Calculated properties

HfZrN2 [Pmmn], (100) surface, 7.9 Å film
functional: DFT-PBEsol
mean nearest-neighbour distance: 2.154 Å
slab thickness d between the centres of the outermost atoms: 6.271 Å
shortest interatomic distance d_min: 2.069 Å

AlCuNi [P3m1], neutral Cu monovacancy, 27-atom host supercell
functional: DFT-PBE
average displacement of first-nearest-neighbor atoms away from the defect site: -0.010 Å
greatest distance moved by any host atom: 0.019 Å

ScAlN2 [Pmmn], (010) surface, 6.5 Å film
functional: DFT-HSE06
computed energy band gap: 2.5 eV

AlInN2 [P3m1], Sn on the In site (site 3 of 3), 1 out of 9
functional: DFT-PBEsol
energy of substitution: 0.8 eV

CdS5SeZn5 [P3m1], neutral Zn monovacancy (site 1 of 5), 36-atom host supercell
functional: DFT-PBE
remark: doubtful: the moment doesn't fit the electron count, so bands are partly filled on this k-mesh
M_tot per cell: 0.751 Bohr magnetons
maximum atom-resolved spin moment: 0.096 Bohr magnetons

NiAs-type CrTe [P63/mmc], (11-20) surface, 10.1 Å film
functional: MACE-MPA-0 (machine-learned potential)
surface energy γ: 0.5 J/m^2

In4SSe3 [Cm]
functional: PET-OMAD-S+D3(BJ) (machine-learned potential)
bulk modulus B0: 35 GPa

B2Ru [Pmmn], C on the B site, 1 out of 16
functional: DFT-r2SCAN
remark: doubtful: it includes the strain energy of another functional's geometry
energy of substitution: 2.0 eV

(100) O4TiV surface [Cmmm], 6.4 Å thick film
functional: DFT-PBEsol
mean nearest-neighbour distance: 1.818 Å
slab thickness d between the centres of the outermost atoms: 6.046 Å
shortest interatomic distance d_min: 1.726 Å

CoFe2Mn2NiPt2 [C2/m]
functional: DFT-PBE
formation energy per atom: 0.0 eV atom⁻¹

Hf4ZrS10 [C2/m]
functional: DFT (LDA)
reciprocal of the direction-averaged inverse hole effective mass: 0.605 m₀

Mg3S2Se [I-4m2], neutral Se monovacancy, 30-atom cell, chemical potentials of the pure elements
functional: DFT-PBEsol
formation energy E_f: 3.8 eV